Simulation summary

When cubic perovskite caesium cadmium fluoride (Pm-3m, cubic) (-1% uniaxial strain along [110]) is calculated with PBEsol, the ΔE vs. the undeformed cell is 0.437 meV per atom and the uniaxial stress σ (positive in tension) is -0.635 GPa.

We ran PET-MAD-S 1.6 (machine-learned potential) on monoclinic ordered NiGe0.5Si0.5 (P21, monoclinic) (+1% biaxial strain in the (001) plane, other dimensions held) (remark: doubtful: it relaxed to a cell whose proportions differ from the given one's by over 8%) and found that its ΔE vs. the undeformed cell is 2.346 meV per atom and its direction-averaged in-plane stress σip (positive for tension) is 3.013 GPa.

When trigonal ordered Hf0.5Zr0.5Mo2N3 (P312, trigonal) (+1% biaxial strain in the (0001) plane, other dimensions held) is calculated with PET-OMAD-S (machine-learned potential), the ΔE vs. the undeformed cell is 4.125 meV per atom and the direction-averaged in-plane stress σip (positive for tension) is 6.192 GPa.

When monoclinic ordered Sn0.5Ge0.5 (Pm, monoclinic) (+2.25% shear strain between [010] and [001]) is calculated with GFN1-xTB (tight binding), the ΔE vs. the undeformed cell is 1.021 meV per atom and the shear stress is 0.492 GPa.

When orthorhombic ordered In0.5Ga0.25Al0.25Sb (Pmm2, orthorhombic) (-1% biaxial strain in the (001) plane) is calculated with SevenNet-l3i5 (machine-learned potential), the ΔE vs. the undeformed cell is 1.051 meV per atom and the direction-averaged in-plane stress σip (positive for tension) is -0.509 GPa.

We ran PBEsol on tetragonal ordered CsCl0.2Br0.8 (I4/m, tetragonal) (+1.5% shear strain between [100] and [001]) and found that its ΔE vs. the undeformed cell is 0.101 meV per atom and its shear stress is 0.047 GPa.

When monoclinic ordered In0.75Ga0.25Te0.5Se0.5 (C2, monoclinic) (-2.4% uniaxial strain along [001], other dimensions held) is calculated with r2SCAN, the ΔE vs. the undeformed cell is 3.536 meV per atom and the uniaxial stress σ (positive in tension) is -1.497 GPa.

When marcasite-type ruthenium diantimonide (+1.5% biaxial strain in the (100) plane, other dimensions held) is calculated with PET-OMat-S (machine-learned potential), the ΔE vs. the undeformed cell is 7.125 meV per atom and the direction-averaged in-plane stress σip (positive for tension) is 3.381 GPa.

When ScIn2GaO6 (R3) (+2% uniaxial strain along [1-100]) is calculated with SevenNet-l3i5+D3(BJ) (machine-learned potential), the ΔE vs. the undeformed cell is 2.717 meV per atom and the uniaxial stress σ (positive in tension) is 3.676 GPa.

We ran SevenNet-0 (machine-learned potential) on Ge3Si3N8 (C2) (+1.6% biaxial strain in the (001) plane, other dimensions held) and found that its ΔE vs. the undeformed cell is 8.774 meV per atom and its direction-averaged in-plane stress σip (positive for tension) is 8.000 GPa.

We ran SevenNet-0 (machine-learned potential) on tetragonal potassium barium titanium oxide KBaTi2O6 (P4/mmm, tetragonal) (+2.4% biaxial strain in the (001) plane, other dimensions held) and found that its ΔE vs. the undeformed cell is 16.23 meV per atom and its direction-averaged in-plane stress σip (positive for tension) is 8.180 GPa.

When orthorhombic ordered Zr0.25Ti0.75O2 (C222, orthorhombic) (-3% uniaxial strain along [001]) is calculated with GFN1-xTB (tight binding), the ΔE vs. the undeformed cell is 4.933 meV per atom and the uniaxial stress σ (positive in tension) is -4.809 GPa.